{"compound": "WNiP2", "space_group": "#164", "method": "TPSS", "remark": "doubtful", "mean magnitude of the group velocity on the Fermi surface [10⁵ m/s]": 4.997}
{"compound": "GePb3", "space_group": "#115", "system": "at 3 GPa", "method": "SCAN", "remark": "doubtful", "mean magnitude of the group velocity on the Fermi surface [10⁵ m/s]": 6.383}
{"compound": "Ag2CuAl", "space_group": "P3m1", "system": "+0.8% uniaxial strain along [11-20]", "method": "PBEsol", "remark": "doubtful", "mean magnitude of the group velocity on the Fermi surface [10⁵ m/s]": 9.222}
{"compound": "simple cubic elemental antimony", "system": "at 2 GPa", "method": "LAK", "mean magnitude of the group velocity on the Fermi surface [10⁵ m/s]": 16.33}
{"compound": "Sn2PbSi", "space_group": "#25", "system": "+0.75% biaxial strain in the (001) plane", "method": "LDA (VWN)", "mean magnitude of the group velocity on the Fermi surface [10⁵ m/s]": 5.495}
{"compound": "bismuth antimonide", "space_group": "#221", "method": "rSCAN", "mean magnitude of the group velocity on the Fermi surface [10⁵ m/s]": 13.20}
{"compound": "AgIn", "space_group": "#156", "system": "+1.6% uniaxial strain along [0001]", "method": "PBEsol", "mean magnitude of the group velocity on the Fermi surface [10⁵ m/s]": 9.336, "strain energy Es [meV atom⁻¹]": 1.049, "uniaxial stress (+ tensile, − compressive) [GPa]": 0.627}
{"compound": "LiGa2", "space_group": "P6/mmm", "method": "PBEsol", "remark": "doubtful", "mean magnitude of the group velocity on the Fermi surface [10⁵ m/s]": 9.068}
{"compound": "WNb2", "space_group": "#164", "system": "+0.5% biaxial strain in the (0001) plane", "method": "PBE", "remark": "doubtful", "mean magnitude of the group velocity on the Fermi surface [10⁵ m/s]": 4.725}
{"compound": "Cu3Au-type VPt3", "method": "r2SCAN", "remark": "doubtful", "mean magnitude of the group velocity on the Fermi surface [10⁵ m/s]": 3.121}
{"compound": "AgSn", "space_group": "#156", "method": "r²SCAN+D3(BJ)", "mean magnitude of the group velocity on the Fermi surface [10⁵ m/s]": 11.63}
{"compound": "Pd3Ge", "space_group": "#221", "method": "LDA", "mean magnitude of the group velocity on the Fermi surface [10⁵ m/s]": 2.605}
{"compound": "γ-TiCu", "method": "PBE", "remark": "doubtful", "mean magnitude of the group velocity on the Fermi surface [10⁵ m/s]": 3.804}
{"compound": "AuGaTe2", "space_group": "P3m1", "system": "+1% biaxial strain in the (0001) plane", "method": "optB88-vdW", "remark": "doubtful", "mean magnitude of the group velocity on the Fermi surface [10⁵ m/s]": 3.570}
{"compound": "AgCuF2", "space_group": "#123", "method": "PBE", "mean magnitude of the group velocity on the Fermi surface [10⁵ m/s]": 1.719}
{"compound": "TaAl", "space_group": "Cmmm", "method": "PBEsol", "remark": "doubtful", "mean magnitude of the group velocity on the Fermi surface [10⁵ m/s]": 5.663}